clean W(110), reaction Mo(CO)6 → Mo(CO)5* + CO* at a full inhibitor layer of bis(dimethylamino)dimethylsilane (bound by SiMe2(NMe2)2 → SiC4H12N* + C2H6N*; 1.3 per nm²), less one molecule per cell,, supercell area of 1.48 nm² / r2SCAN+rVV10 (remark: an unconfirmed saddle) / partial charge of the reacting Mo atom at the transition state from Bader analysis: 1.30 e / partial charge of the reacting C atom at the transition state from Bader analysis: 0.01 e
clean Mo(110), reaction N2H4 → NHNH2* + H* (dissociative adsorption), surface supercell of 1.12 nm² / r2SCAN+rVV10 / QTAIM (Bader) charge of the reacting Mo atom at the transition state: 0.03 e / QTAIM (Bader) charge of the reacting N atom at the transition state: -0.79 e / QTAIM (Bader) charge of the reacting H atom at the transition state: 0.06 e